With AM05, we obtain for the (110) surface of RuRhPt2Al4 (space group P4mm) (10.9 Å film) a workfunction of 4.70 eV. With DFT-HSE06, we obtain for neutral Y on the Pt site in Y$_{2}$PtAg (space group P4/mmm) (periodic cell with 32 atoms) a DOS within ~0.4 eV of E$_{F}$ of 0.557 states/eV per atom.